Calculated properties

With vdW-DF2, we obtain for hafnium replacing yttrium (Hf_{Y}) in Y6IrO12 (#148) (1 in every 12 substituted) (remark: doubtful: the run may have ended in a false, metastable or unconverged electronic or spin state) a net spin magnetisation per cell of 2.876 Bohr magnetons and a highest spin magnetic moment among all atomic sites of 1.438 Bohr magnetons.
With DFT (r2SCAN), we obtain for CrRh3 (#221) a net spin magnetisation per cell of 7.278 Bohr magnetons and a highest spin magnetic moment among all atomic sites of 2.842 Bohr magnetons.
Calculations on P substituting for S in CdZn3S2Se2 (P-4m2) (1 in 8) with DFT (r2SCAN) yield a substitution energy of 2.40 eV.
Calculations on Sc3PdAl3Si2 (P-62m) with OFR2 yield a DOS within ~0.2 eV of EF of 0.407 states/eV per atom.
With DFT (LDA), we obtain for Sn substituting for Sb in Cs2Ba3Cu2Sb2S10 (P-1) (1 in 4) (remark: doubtful: it includes the strain energy of another functional's geometry) a substitution energy of 0.30 eV.
Calculations on ZnHfN2 (11-20) (#156) (thickness t = 8.1 Å) with vdW-DF2 (remark: doubtful: it includes the strain energy of another functional's geometry) yield a surface energy γ of 1.54 J m-2.
Calculations on Sc2Co4MgZn (#38) with DFT-PBEsol yield a longitudinal acoustic velocity (polycrystalline average) of 5.781 km s⁻¹, a polycrystalline transverse sound velocity of 3.098 km s⁻¹ and a ΘD (elastic) of 435.8 K.
Calculations on Np2Pd2In (#127) with DFT (LDA) (remark: not the ground state) yield a calculated VBM–CBM gap of 0.00 eV.